Simulation summary

## substitutional P at the Rh site of the Σ5 (310)[001] symmetric tilt grain boundary in CsCl-type RhAl, substituting on the most compressed Rh site, one solute atom per 0.84 nm²
DFT (r2SCAN) results
remark: not checked against measurements
impurity segregation energy with respect to a substitutional lattice site in bulk RhAl (negative if bound): -0.64 eV